compound  symmetry  theory  direction-averaged plasma frequency [eV]
RuTa4Te4  Ibam  r2SCAN, from the Fermi surface  2.10
NaThSb2  Pbcm  r2SCAN, from the Fermi surface  2.86
Bi3Po2Te2  R-3m  r2SCAN+D4, from the Fermi surface  4.17
ScZrCu2  Fm-3m  r2SCAN, from the Fermi surface  4.36